compound  case  method  remark  result
CH3CHCH on Si-terminated Mo5Si3(110)  -  rev-vdW-DF2  this method missed its lab check  energy of formation from CH4(g) and H2(g) 2.06 eV
CH2C(CH)CH2* on Ru(10-15)  -  rev-vdW-DF2  this method missed its lab check  energy of formation from CH4(g) and H2(g) 2.22 eV
one extra H2O molecule (intact or dissociated into two OH groups) in low-density a-InGaZnO4 (4.75 g/cm³)  at a site beside a void where it rests at charge 0 as two hydroxyls, with O bonded to Zn at 2.03 Å, Zn at 2.07 Å, In at 2.20 Å, and O bonded to Zn at 1.95 Å, In at 2.19 Å, Fermi level at the conduction band minimum, against water vapour  HSE06  a learned potential made the glass; not checked against measurements, and a related check on crystals missed; without dispersion; one site in one model; includes a lasting rearrangement of the glass  formation energy in charge state 0 -1.44 eV
CH3N(C)CH2CCH2* on Ni(111)  -  r2SCAN+rVV10//rev-vdW-DF2  the same calculation in rev-vdW-DF2 missed its lab check  formation energy relative to CH4(g), NH3(g) and H2(g) 5.76 eV
Ti(HI)NI3 adsorbed on N/Ti-terminated TiN(100)  -  RPBE//rev-vdW-DF2  the same calculation in rev-vdW-DF2 missed its lab check  ΔE_form (ref. Ti(s), HI(g), NH3(g), H2(g)) -4.61 eV
star-C4 adsorbed on Mo(110)  star-C4: three bare carbon atoms around a fourth  RPBE//rev-vdW-DF2  the same calculation in rev-vdW-DF2 missed its lab check  energy of formation from CH4(g) and H2(g) 6.90 eV
CH2C(O)CHCHCHC adsorbed on Rh(211)  -  r2SCAN+rVV10//rev-vdW-DF2  the same calculation in rev-vdW-DF2 missed its lab check; the slab's lower magnetic state isn't used  formation energy relative to CH4(g), H2O(g) and H2(g) 5.57 eV
SiHF adsorbed on Si-terminated ZrSi2(021) (axes c < a < b)  -  RPBE//rev-vdW-DF2  the same calculation in rev-vdW-DF2 missed its lab check  formation energy relative to HF(g), SiH4(g) and H2(g) -1.44 eV
CH3CH2CH2CH2 adsorbed on Si-terminated tetragonal WSi2(112)  -  RPBE//rev-vdW-DF2  the same calculation in rev-vdW-DF2 missed its lab check  energy of formation from CH4(g) and H2(g) 2.43 eV
N_O defect in a-In-Ga-Zn-O with a cation ratio of In:Ga:Zn = 1:1:2  O site originally coordinated by Ga (1.83 Å) and three Zn (1.95, 1.97, 2.05 Å), EF at the CBM, referenced to ½N2 and ½O2  HSE06  a learned potential made the glass; not checked against measurements, and a related check on crystals missed; one site in one model  formation energy in charge state +1 6.54 eV; formation energy in charge state -1 3.72 eV
a Si vacancy near the interface of pseudomorphic Si0.75Ge0.25 on Si(001)  3.4 Å into the Si from interface 1, at a site bonded to 4 Si, Fermi level at the VBM of Si0.75Ge0.25, against Si  r2SCAN  one site in one model; not checked against measurements  defect formation energy in charge state +2 4.44 eV; defect formation energy in charge state +1 4.18 eV; defect formation energy in charge state -1 4.29 eV; defect formation energy in charge state -2 4.69 eV
SiH3SiH2 adsorbed on CoSi(100) exposing both Co and Si atoms  -  optB88-vdW//rev-vdW-DF2  the same calculation in rev-vdW-DF2 missed its lab check  energy of formation from SiH4(g) and H2(g) -2.12 eV
N_O defect in a-In-Ga-Zn-O with a cation ratio of In:Ga:Zn = 3:1:1  at an O site with original In–O bond lengths of 2.03, 2.06 and 2.09 Å, EF at the CBM, referenced to ½N2 and ½O2  HSE06 (relaxed in HSE06)  a learned potential made the glass; not checked against measurements, and a related check on crystals missed; one site in one model  formation energy in charge state +1 4.90 eV; formation energy in charge state 0 4.75 eV; formation energy in charge state -1 4.45 eV
F_O defect in a-In-Ga-Zn-O with a cation ratio of In:Ga:Zn = 1:4:1  at an O site with original Ga–O bond lengths of 1.90, 1.90 and 1.92 Å, EF at the CBM, referenced to ½F2 and ½O2  r2SCAN  a learned potential made the glass; not checked against measurements; one site in one model; may include the glass's own relaxation  formation energy in charge state +1 -0.13 eV
interstitial F in amorphous In2O3  at a site where it rests at charge -1 as a fluoride ion, with F bonded to In at 2.15 Å, In at 2.17 Å, Fermi level at the conduction band minimum, against ½F2  r2SCAN  a learned potential made the glass; not checked against measurements; one site in one model  formation energy in charge state -1 -2.63 eV
CCN adsorbate on Al-terminated γ-TiAl (110)  -  rev-vdW-DF2  this method missed its lab check  formation energy relative to CH4(g), NH3(g) and H2(g) 2.39 eV